Calculated properties

Calculations on wurtzite-structure AlN containing 8.33 at.% magnesium and 8.33 at.% titanium relative to total cations ((0001) film, +3% biaxial strain, one Al40Mg4Ti4N48 SQS, single-domain) with r2SCAN+rVV10 (remark: not checked against measurements) yield an elastic constant C11 of 322 GPa, an elastic constant C12 of 107 GPa, an elastic constant C13 of 114 GPa, an elastic constant C33 of 218 GPa and an elastic constant C44 of 125 GPa.

With scalar-relativistic LDA, we obtain for an isolated Na⁰–Co⁰ atom pair (energies in the center-of-mass system, collision at zero impact parameter, lowest state found) (remark: not checked against measurements) a minimum internuclear distance at a collision energy of 1000 eV of 0.4167 Å and a minimum internuclear distance at a collision energy of 3000 eV of 0.2733 Å.

With HSE06, we obtain for CsCl-type ScAg (DFT-r2SCAN optimised crystal structure) an areal ballistic conductance for transport normal to the (001) plane of 0.703 ×10¹⁵ S/m², an areal ballistic conductance for transport normal to the (110) plane of 0.808 ×10¹⁵ S/m² and an areal ballistic conductance for transport normal to the (111) plane of 0.862 ×10¹⁵ S/m².

Calculations on a carbon–platinum defect pair (C(i)–Pt(Si)) in diamond cubic silicon (charge +1, spin 1/2, about Cs symmetry, nucleus: Si with 4 Si at 2.34 to 2.37 Å, 3.43 Å from the atom with the most spin, mean of 2 alike) with PBEsol on HSE06 geometries (remark: the isotropic part lacks core polarization) yield an isotropic part of the ²⁹Si hyperfine tensor of -20.8 MHz and an anisotropic part b of the silicon-29 hyperfine interaction (where A∥ = a + 2b) of -3.30 MHz.